First-principles data

[r2SCAN+rVV10] Ag2SnTe2S (Cmc2_1): formation energy from the elements = -0.16 eV atom⁻¹
[r²SCAN] Mg4Rh3Pt9 (Pm-3m): formation energy from the elements = -0.53 eV atom⁻¹
[r2SCAN+rVV10] Hf4PdCu (P4/mmm): formation energy from the elements = -0.34 eV atom⁻¹
[r2SCAN+U] La4Co3WO12 (P2_1/c): formation energy from the elements = -2.78 eV atom⁻¹
[r2SCAN+rVV10] AlGeO2(AsO4) (P1): formation energy from the elements = -2.03 eV atom⁻¹
[r2SCAN+rVV10] IrBe2Al (Fm-3m): formation energy from the elements = -0.41 eV atom⁻¹
[r²SCAN] BaSc2TiRu2Ge (P4/nmm): formation energy from the elements = -0.71 eV atom⁻¹
[r²SCAN] Ba2SrTi2O7 (P4/nmm): formation energy from the elements = -3.35 eV atom⁻¹